{"formula": "CdOI2", "sg": "P-1", "xc": "r2SCAN+rVV10", "magnetic moment [μ_B/atom]": 0.0}
{"formula": "Ag2RhHfO5", "sg": "C2/m", "xc": "r2SCAN", "magnetic moment [μ_B/atom]": 0.0}
{"formula": "HfTi4Mn2", "sg": "R-3m", "xc": "r2SCAN", "magnetic moment [μ_B/atom]": 0.0}
{"formula": "Mg3(BO3)(CO3)(OH)", "sg": "P2_1", "xc": "HSE06", "magnetic moment [μ_B/atom]": 0.0}
{"formula": "WNiRu", "sg": "P2_1/m", "xc": "r2SCAN", "magnetic moment [μ_B/atom]": 0.0}
{"formula": "Cs2HgPb", "sg": "I-42d", "xc": "r2SCAN", "magnetic moment [μ_B/atom]": 0.0}
{"formula": "Sn4SbSe7", "sg": "Cm", "xc": "rev-vdW-DF2", "magnetic moment [μ_B/atom]": 0.0}
{"formula": "PtGaAl", "sg": "R-3m", "xc": "r2SCAN", "magnetic moment [μ_B/atom]": 0.0}